According to DFT-LDA, neutral interstitial gold in AuInO2 (R-3m) (28-atom cell) has a density of states within about 0.4 eV of the Fermi level of 0.080 states/eV per atom.
At the GGA-PBEsol level, antimony at the magnesium position (next to 6 Te) in CdMg4SeTe4 (R-3m) (25% Sb) shows a density of states within about 0.4 eV of the Fermi level of 0.196 states/eV per atom.
According to GGA-PBE, arsenic at the germanium position (site 4 of 5) in Si7C2Ge5 (R3m) (1 in 15) (remark: doubtful: the cells may differ in a second way, such as a distortion that only some of them made, so their differences needn't come from the stated change) has a density of states within about 0.4 eV of the Fermi level of 0.117 states/eV per atom.
At the GGA-PBE level, silver at the palladium position in Pt3PdSi2 (C222) (1 in 4) shows a density of states within about 0.4 eV of the Fermi level of 0.320 states/eV per atom.
According to r2SCAN meta-GGA, a neutral C vacancy (site 3 of 3) in Hf2Ti4C3N3 (P1) (24-atom cell) has a density of states within about 0.4 eV of the Fermi level of 0.326 states/eV per atom.
At the r²SCAN+rVV10 level, γ′-tetrairon nitride (Pm-3m) shows a density of states within about 0.4 eV of the Fermi level of 0.670 states/eV per atom, a spin polarisation near the Fermi level of -74.34 % and a largest spin moment on one atom of 3.062 μB. As measured, it has an ordered moment of 3 μB (perovskite type, for Fe, Fe(e) site).
At the AM05 level, Hf6ZrC7 (R-3m) shows a density of states within about 0.4 eV of the Fermi level of 0.154 states/eV per atom.
At the r2SCAN meta-GGA level, Al4Zr2C5 (R-3m) shows a density of states within about 0.4 eV of the Fermi level of 0.127 states/eV per atom.
At the GGA-PBE level, a neutral silicon vacancy defect (site 3 of 3) in GeSi3C3Sn (P3m1) (32-atom cell) shows a density of states within about 0.4 eV of the Fermi level of 0.169 states/eV per atom.
At the LAK level, Sb substituting for Si (site 5 of 5) in Si7C (Amm2) (1 in 28) (remark: doubtful) shows a density of states within about 0.4 eV of the Fermi level of 0.095 states/eV per atom.
According to GGA-PBE, the (100) surface of PtPdGe2 (Pmn21) (3.7 Å film) has a density of states within about 0.4 eV of the Fermi level of 0.389 states/eV per atom.
At the LAK level, La2Ni4SiGe3 (Amm2) (remark: doubtful) shows a density of states within about 0.4 eV of the Fermi level of 0.690 states/eV per atom.
According to r2SCAN meta-GGA, zirconium at the hafnium position in HfNi3 (P63/mmc) (1 in 6) has a density of states within about 0.4 eV of the Fermi level of 0.363 states/eV per atom.
According to WC, MgAu (R-3m) has a density of states within about 0.4 eV of the Fermi level of 0.279 states/eV per atom.
At the r2SCAN meta-GGA level, C15 ZrMo2 (Fd-3m) shows a density of states within about 0.4 eV of the Fermi level of 0.561 states/eV per atom.
At the r2SCAN meta-GGA level, a neutral boron vacancy defect in MgAlB4 (Immm) (24-atom cell) shows a density of states within about 0.4 eV of the Fermi level of 0.143 states/eV per atom.
According to GGA-PBEsol, a neutral yttrium vacancy defect in YTiGe (P4/nmm) (24-atom cell) has a density of states within about 0.4 eV of the Fermi level of 1.119 states/eV per atom.
At the PBE+D3(BJ) level, aluminum at the tin position in HfSnS4 (C2/m) (16.7% Al) (remark: doubtful) shows a density of states within about 0.4 eV of the Fermi level of 0.162 states/eV per atom.
According to GGA-PBEsol, aluminum at the tin position (site 5 of 5) in SnGe (Imm2) (1 in 15) (remark: doubtful: it relaxed to a cell whose proportions differ from the given one's by over 8%) has a density of states within about 0.4 eV of the Fermi level of 0.124 states/eV per atom.
At the r²SCAN+rVV10 level, TaSnSe4 (P2/m) shows a density of states within about 0.4 eV of the Fermi level of 0.322 states/eV per atom.
According to PBEsol+U, VIr3 (Pm-3m) has a density of states within about 0.4 eV of the Fermi level of 0.575 states/eV per atom.
At the GGA-PBE level, a neutral tungsten vacancy defect in TaWC (P3m1) (27-atom cell) shows a density of states within about 0.4 eV of the Fermi level of 0.360 states/eV per atom.
At the GGA-PBE level, Nb2GaC (niobium gallium carbide) (P63/mmc) shows a density of states within about 0.4 eV of the Fermi level of 0.385 states/eV per atom.
At the DFT-LDA level, VTaSe4 (P-6m2) (under -0.8% of biaxial strain in the (0001) plane) shows a density of states within about 0.4 eV of the Fermi level of 0.680 states/eV per atom, a spin polarisation near the Fermi level of -6.40 % and a largest spin moment on one atom of 0.474 μB.
At the GGA-PBE level, Fe substituting for Ga (site 3 of 3) in Ga5AlAs3Sb3 (R3) (1 in 10) shows a density of states within about 0.4 eV of the Fermi level of 0.229 states/eV per atom, a spin polarisation near the Fermi level of -28.72 %, a net spin moment of the cell of 3.656 μB and a largest spin moment on one atom of 3.054 μB.
According to LDA (VWN), Mn substituting for Mo (site 1 of 2) in MoN (P63/mmc) (25% Mn) has a density of states within about 0.4 eV of the Fermi level of 0.497 states/eV per atom, a spin polarisation near the Fermi level of 20.27 %, a net spin moment of the cell of 2.022 μB and a largest spin moment on one atom of 1.982 μB.
According to SCAN, PdNiSi2 (Pmm2) has a density of states within about 0.4 eV of the Fermi level of 0.278 states/eV per atom.
According to GGA-PBEsol, cobalt at the gold position in Ni7Au (Fm-3m) (1 in 4) has a density of states within about 0.4 eV of the Fermi level of 1.480 states/eV per atom and a largest spin moment on one atom of 1.801 μB.
According to TPSS, η-AuSn4 (Ccce) has a density of states within about 0.4 eV of the Fermi level of 0.429 states/eV per atom.
At the GGA-PBE level, a neutral aluminum vacancy defect (next to 11 Al, 2 Cu and 2 Pt) in RuPtCu2Al8 (C222) (36-atom cell) shows a density of states within about 0.4 eV of the Fermi level of 0.415 states/eV per atom.
According to GGA-PBE, a neutral lithium vacancy defect (site 2 of 2) in Li2Zn (Cm) (27-atom cell) has a density of states within about 0.4 eV of the Fermi level of 0.390 states/eV per atom.
According to GGA-PBE, a 2D sheet of TaS2 (tantalum(IV) sulfide) (remark: doubtful) has a density of states within about 0.4 eV of the Fermi level of 0.602 states/eV per atom.